{"formula": "parallel bilayer of GaSe-type InS on ZrSe2 midway between AbC AbbA and AbC BccB stacking", "case": "sites labeled bottom to top, uppercase for anions and lowercase for cations, strained to the same lattice parameter", "xc": "rev-vdW-DF2", "remark": "not checked against measurements; sensitive to the choice of valence shells", "energy relative to AbC AbbA stacking [meV per unit cell]": 26.92, "vertical separation between the closest atomic planes of neighboring layers [Å]": 3.117}
{"formula": "bilayer of GaSe-type GaInS2 (S-Ga-In-S from the bottom) on SnS2 in AbC CaaC stacking", "case": "sites labeled bottom to top, uppercase for anions and lowercase for cations, strained to the same lattice parameter", "xc": "DFT (LDA)", "remark": "not checked against measurements", "energy relative to AbC AbbA stacking [meV per unit cell]": 71.57, "vertical separation between the closest atomic planes of neighboring layers [Å]": 3.672, "electrostatic potential jump from the vacuum below to the vacuum above [mV]": -379.9}
{"formula": "a bilayer of GaSe-type Ga2SeTe (Se-Ga-Ga-Te from the bottom) on ZrSe2 midway between AbC AbbA and AbC BccB stacking", "case": "sites lettered from the bottom, anions in capitals, strained to a common lattice", "xc": "HSE06-D3(BJ) on r2SCAN+rVV10 geometries", "remark": "not checked against measurements; sensitive to the layer spacing, which this method didn't relax", "energy relative to AbC AbbA stacking [meV per unit cell]": 39.65}
{"formula": "a bilayer of GaSe-type GaInSe2 (Se-In-Ga-Se from the bottom) on ZrSe2 midway between AbC AbbA and AbC BccB stacking", "case": "sites lettered from the bottom, anions in capitals, strained to a common lattice", "xc": "r2SCAN+rVV10", "remark": "not checked against measurements", "energy relative to AbC AbbA stacking [meV per unit cell]": 19.63, "vertical separation between the closest atomic planes of neighboring layers [Å]": 3.269, "electrostatic potential jump from the vacuum below to the vacuum above [mV]": 324.1}